As measured, TiGe2 (TiSi2 type, Fddd) has a density of 6.69 g/cm³ (X-ray). r2SCAN predicts that TiGe2 in Cmcm has a theoretical density of 6.65 g/cc, a ΔE vs. competing phases of 39 meV atom⁻¹, a cohesive energy Ec of 4.55 eV per atom and a density of states at the Fermi level of 0.26 per eV per atom.